Computed values

Crystal  Space group  Case  Theory  Result
TiRuIr2Si5  P3m1  -  PET-OMat-S (machine-learned potential)  frequency of the lowest Γ-point optical mode (negative values denote imaginary frequencies) -64.20 cm⁻¹
ordered SnS0.25Se0.25Te0.5  P4/mmm, #123  -  SevenNet-l3i5 (machine-learned potential)  frequency of the lowest Γ-point optical mode (negative values denote imaginary frequencies) -103.8 cm⁻¹
Ir4Au5Ni intermetallic  P4/mmm, #123  -  SevenNet-0 (machine-learned potential)  frequency of the lowest Γ-point optical mode (negative values denote imaginary frequencies) 20.32 cm⁻¹
C4H7I2NS2  Cc, #9  +1.6% uniaxial strain parallel to [010]  DFT (PBEsol)  frequency of the lowest Γ-point optical mode (negative values denote imaginary frequencies) 20.47 cm⁻¹; mean high-frequency relative permittivity 3.865; n∞ (orientational average) 1.966
Cs2AgGeBr5Cl  I4mm, #107  -  PET-OMAD-S (machine-learned potential)  frequency of the lowest Γ-point optical mode (negative values denote imaginary frequencies) 24.90 cm⁻¹
ScHfIn intermetallic  P4/nmm, #129  -  PET-MAD-S 1.6 (machine-learned potential)  frequency of the lowest Γ-point optical mode (negative values denote imaginary frequencies) 83.33 cm⁻¹
manganese iron lead fluoride (Mn3FePb2F12)  C2, #5  -  DFT (PBEsol)  frequency of the lowest Γ-point optical mode (negative values denote imaginary frequencies) -172.6 cm⁻¹
AlB2-type hafnium diboride  P6/mmm, #191  -  CHGNet 0.3.0 (machine-learned potential)  frequency of the lowest Γ-point optical mode (negative values denote imaginary frequencies) 231.7 cm⁻¹
Ca4BiS2Cl  I4/mmm, #139  -  PET-OMAD-S (machine-learned potential)  frequency of the lowest Γ-point optical mode (negative values denote imaginary frequencies) 57.11 cm⁻¹
CrNb4 intermetallic  I4/m, #87  -  MACE-MPA-0 (machine-learned potential)  frequency of the lowest Γ-point optical mode (negative values denote imaginary frequencies) 137.3 cm⁻¹
Sr2PtPd3Ga4 intermetallic  P-4m2, #115  -  PET-OMat-S (machine-learned potential)  frequency of the lowest Γ-point optical mode (negative values denote imaginary frequencies) 47.43 cm⁻¹
MoWO5  Amm2  -  PET-OMat-S (machine-learned potential)  frequency of the lowest Γ-point optical mode (negative values denote imaginary frequencies) 80.13 cm⁻¹
InAl2 intermetallic  P-3m1, #164  -3% (0001) biaxial strain, out-of-plane dimension fixed  PET-MAD-S 1.6 (machine-learned potential)  frequency of the lowest Γ-point optical mode (negative values denote imaginary frequencies) 63.51 cm⁻¹
dicobalt triselenide (Co2Se3)  R-3, #148  -  PET-OMat-S (machine-learned potential)  frequency of the lowest Γ-point optical mode (negative values denote imaginary frequencies) 107.5 cm⁻¹
nickel titanium telluride (NiTi2Te4)  C2/m, #12  -  DFT (PBEsol)  frequency of the lowest Γ-point optical mode (negative values denote imaginary frequencies) 77.01 cm⁻¹
C3S8  P-1  at 3 GPa  PET-OMat-S+D3(BJ) (machine-learned potential)  frequency of the lowest Γ-point optical mode (negative values denote imaginary frequencies) 55.60 cm⁻¹
WMoAs2Br2  P3m1  -  PET-MAD-S 1.6+D3(BJ) (machine-learned potential)  frequency of the lowest Γ-point optical mode (negative values denote imaginary frequencies) 18.13 cm⁻¹
cubic perovskite CaNbO3  Pm-3m, #221  -  PET-OMat-S (machine-learned potential)  frequency of the lowest Γ-point optical mode (negative values denote imaginary frequencies) -99.55 cm⁻¹
Hf3RuC2N2  R-3m, #166  -  PET-OMat-S (machine-learned potential)  frequency of the lowest Γ-point optical mode (negative values denote imaginary frequencies) 83.53 cm⁻¹
VMnIrCo  Pmmm  -  DFT (PBEsol)  frequency of the lowest Γ-point optical mode (negative values denote imaginary frequencies) 154.9 cm⁻¹
calcium manganese nitride (Ca2MnN3)  P-1, #2  -  PET-OMat-S (machine-learned potential)  frequency of the lowest Γ-point optical mode (negative values denote imaginary frequencies) 123.8 cm⁻¹
barium gallium oxide (Ba2Ga2O5)  Imma, #74  -  MACE-MPA-0 (machine-learned potential)  frequency of the lowest Γ-point optical mode (negative values denote imaginary frequencies) -189.1 cm⁻¹
YSb2O4Cl  P4/mmm, #123  -  DFT (PBEsol)  frequency of the lowest Γ-point optical mode (negative values denote imaginary frequencies) 70.73 cm⁻¹
RhNi4 intermetallic  I4/mmm, #139  -  DFT (PBEsol)  frequency of the lowest Γ-point optical mode (negative values denote imaginary frequencies) 121.0 cm⁻¹
tantalum niobium molybdenum carbide (Ta3Nb2MoC6)  P3m1, #156  -  PET-OMat-S (machine-learned potential)  frequency of the lowest Γ-point optical mode (negative values denote imaginary frequencies) 64.50 cm⁻¹
TaPt6Ga  P4/mmm  -  DFT (PBEsol)  frequency of the lowest Γ-point optical mode (negative values denote imaginary frequencies) 79.14 cm⁻¹
SrCaAs4O8  Cm  -  MACE-MPA-0+D3(BJ) (machine-learned potential)  frequency of the lowest Γ-point optical mode (negative values denote imaginary frequencies) -232.7 cm⁻¹
nickeline (nickel monoarsenide)  -  +2.25% (0001) biaxial strain, out-of-plane dimension fixed  DFT (r2SCAN)  frequency of the lowest Γ-point optical mode (negative values denote imaginary frequencies) 84.41 cm⁻¹
Ac2SiI2  P-3m1, #164  -  rev-vdW-DF2  frequency of the lowest Γ-point optical mode (negative values denote imaginary frequencies) 48.99 cm⁻¹
B7As3Sb4  R3, #146  -  PET-MAD-S 1.6 (machine-learned potential)  frequency of the lowest Γ-point optical mode (negative values denote imaginary frequencies) 137.0 cm⁻¹
strontium zinc oxide (SrZn2O3)  Immm, #71  -  vdW-DF-cx  frequency of the lowest Γ-point optical mode (negative values denote imaginary frequencies) 73.24 cm⁻¹
Ba3ScPt4 intermetallic  P4/mmm, #123  -  SevenNet-0 (machine-learned potential)  frequency of the lowest Γ-point optical mode (negative values denote imaginary frequencies) 16.06 cm⁻¹